Formula & Symmetry & System & measured & Functional & Remark & Result \\
\hline
MgCu2SnTe4 & I-42m & In substituting for Sn, 1 in 4 & - & PBEsol & - & energy of substitution -0.3 eV \\
Pd$_5$YSi & P4/mmm, tetragonal & neutral Pd vacancy (11-fold site), supercell of 28 atoms & - & r2SCAN-L & - & DOS within ~0.4 eV of E$_F$ 0.195 states/eV per atom \\
ReTe$_2$ (rhenium ditelluride) & - & neutral Te vacancy (site 2 of 4) in a sheet, Te-rich case, periodic cell with 36 atoms & - & PET-OMat-S (machine-learned potential) & - & E$_f$ 2.5 eV \\
(110) B1 zinc(II) oxide surface & - & slab thickness = 9.1 Å & bulk ZnO (wurtzite, P63mc): band gap 3.37 eV (bulk) & HSE03 & - & calculated lowest direct bandgap 1.304 eV \\
Y$_5$Si$_3$ & P6$_3$/mcm, hexagonal & Bi on the Si site, 1 in every 12 substituted & - & r2SCAN & - & unit-cell edge length a 8.510 Å; lattice constant c 6.401 Å; ⟨d$_{NN}$⟩ (dopant site, 11-fold coordination) 3.301 Å; relative variation of the volume per atom 1.381 % \\
(100) Al$_2$AuPtLa surface & P4/nmm, tetragonal & slab thickness = 6.6 Å & - & r2SCAN & - & electron work function 3.8 eV \\
(010) MoTi surface & Pmmn, orthorhombic & slab thickness = 4.4 Å & - & BLYP & doubtful: it includes the strain energy of another functional's geometry & E$_{surf}$ 1.9 J m⁻² \\
(100) Zn$_2$Au$_2$La surface & I4/mmm, tetragonal & slab thickness = 6.1 Å & - & r2SCAN & - & DOS within ~0.2 eV of E$_F$ 0.628 states/eV per atom \\